| formula | symmetry | system | method | result |
|---|---|---|---|---|
| AlCNb2 MAX phase | P63/mmc | - | HSE12+SOC | density of electronic states g(E) within roughly 0.4 eV on either side of the Fermi level 0.266 states/eV per atom |
| CMoN2Nb2 | P3m1 | - | hybrid DFT (HSE06) | density of electronic states g(E) within roughly 0.4 eV on either side of the Fermi level 0.122 states/eV per atom |
| GeSiSrZn2 | I4mm | neutral Sr-site vacancy, 25-atom host supercell | hybrid DFT (HSE06) | density of electronic states g(E) within roughly 0.4 eV on either side of the Fermi level 0.172 states/eV per atom |
| CrRh3 | Pm-3m | Pt substituting for Rh, 16.7% Pt | WC | density of electronic states g(E) within roughly 0.4 eV on either side of the Fermi level 1.057 states/eV per atom; spin polarization P close to the Fermi level 37.50 %; M_tot per cell 2.88 Bohr magnetons; highest spin magnetic moment among all atomic sites 1.978 Bohr magnetons |